Simulation summary

Within DD-r²SCAN, Ga on Mg's site in MgO in Fm-3m (in its lowest form at each charge) (remark: not checked against measurements) is found to have a one third of the trace of the isotropic elastic dipole tensor, Tr(P)/3, in the +1 charge state with the Fermi energy at the valence-band edge (positive if the defect expands the lattice) of -0.9 eV.
Within RPBE//rev-vdW-DF2, HCN adsorbed on Co/Si-terminated CoSi2(110) (remark: the same calculation in rev-vdW-DF2 missed its lab check) is found to have an adsorption energy E_ads (negative = bound) of -0.78 eV and a ΔE_form with CH₄, NH₃ and H₂ gases as the energy reference of 2.42 eV.
Within r2SCAN meta-GGA, O-site vacancy in 2:1 Ga:Zn amorphous oxide (cation atomic ratio) (averaged across sites, E_F at the CBM, relative to half the O₂ energy) (remark: a learned potential made the glass; not checked against measurements) is found to have a defect formation energy E^f[X^q] for q = +2 of 4.43 eV and a defect formation energy E^f[X^q] for q = 0 of 3.99 eV.
Within PBEsol on r²SCAN geometries, In on Ga's site at the prismatic stacking fault on (11-20) in GaN in P63mc (with a shift of 1/2[1-101], charge 0) (remark: not checked against measurements) is found to have an E_seg at the site nearest the fault plane, negative for binding of -0.116 eV.